With HSE06 on r2SCAN geometries, we obtain for an O atom (bonded to 2 In and 1 Zn; 3.24 Å from the defect) at interstitial H (charge -1; as H on metal; nearest metals Ga at 1.6 Å, In at 2.2 Å, Zn at 3.5 Å, Zn at 3.8 Å and In at 4.0 Å) in amorphous InGaZnO4 with a low mass density of 4.75 g cm⁻³ (remark: such values missed their lab check; a learned potential made the glass; usually not the lowest form at this charge) a ¹⁷O C_Q of 4.32 MHz.